{"compound": "SiCl4 adsorbed on α-quartz SiO2(10-10) with 7.6 vicinal silanols per nm²", "system": "molecularly adsorbed at 0.76 per nm²", "method": "HSE06-D3//r2SCAN+rVV10", "remark": "the same calculation in r2SCAN+rVV10 missed its lab check", "E_slab+ads − E_slab − E_ads,free [eV]": -0.42}
{"compound": "W(CO)6/Si(100)-(2×1) with NH2 and H on opposite ends of each dimer and every NH2 on the same side of the row", "system": "molecularly adsorbed at 0.85 per nm²", "method": "RPBE-D3//r2SCAN+rVV10", "remark": "not checked against measurements", "E_slab+ads − E_slab − E_ads,free [eV]": -0.41}
{"compound": "MoCl5 bound to hydroxylated monoclinic HfO2(-111), areal OH densities: terminal 2.3/nm², bridging 2.3/nm²", "system": "molecularly adsorbed at 0.76 per nm²", "method": "HSE06-D3//r2SCAN+rVV10", "remark": "not checked against measurements; partly dissociated, with a bond stretched by over 18%; a bond of the surface opens", "E_slab+ads − E_slab − E_ads,free [eV]": -3.51}
{"compound": "O3(ads) on Ir(111) with an initial acetylacetonate coverage of 1.9 per nm²", "system": "1.61 nm² cell, acac: acetylacetonate", "method": "RPBE//rev-vdW-DF2", "remark": "the same calculation in rev-vdW-DF2 missed its lab check on clean surfaces; an adsorbed state may be short-lived; it may split as it lands", "chemisorption or physisorption energy (negative if bound) [eV]": -1.89}